DFT results

[HSE06 ΔSCF on r2SCAN+rVV10 geometries] bare β-Si3N4(0001), Si atom (in C2H8NSi; bonded to 2 H and N, and to N of the surface) of reacted SiH3(NMe2) (split into C2H8NSi (on N and Si) and H (on Si)), coverage 0.67 per nm² (remark: its lab check passed, but had no case like this; the surface is metastable, as it has a lower form; other products may be lower): Si 2p3/2 core ionization energy (relative to the vacuum level of the surface with no adsorbate, calibrated using one experimental peak) = 107.48 eV, XPS chemical shift of Si 2p3/2 from the substrate component = 0.67 eV